Calculated properties

When the reaction O-H* + AlHMe2 → O-AlMe2* + H2 (first ligand exchange) on α-cristobalite SiO2(101) slab with 4.9 single Si–OH groups per square nanometer of surface (in-plane supercell area of 1.63 nm²) is calculated with RPBE//r²SCAN+rVV10 (remark: not checked against measurements), the reactant adsorption energy (negative if bound) is -0.60 eV, the reaction energy with reactants and products at infinite separation is -1.47 eV, the reaction energy from separated reactants to separated products at the most favorable site found is -1.64 eV, the energy of the adsorbed products relative to the separated reactants, prior to desorption is -1.47 eV and the desorption energy of the gaseous byproduct is -0.01 eV.
When the reaction Si2H6(g) → Si2H5* + H* (dissociative adsorption) at facing atoms of two dimer rows (bare Si and bare Si) on clean Si(001)-2×1 (2.36 nm² cell) is calculated with rev-vdW-DF2//r²SCAN+rVV10 (remark: not checked against measurements), the adsorption energy before reaction (negative if bound) is -0.61 eV.
We ran RPBE//r²SCAN+rVV10 on the reaction SiH3CH3(g) + H* → SiH2CH3* + H2(g) (exchange with a surface group; the two bonds swap partners) at a surface Ge atom next to Si on H-covered Si(001)-2×1 (2.36 nm² cell) (remark: not checked against measurements) and found that its reactant adsorption energy (negative if bound) is 0.21 eV and its reaction energy with reactants and products at infinite separation is -0.04 eV.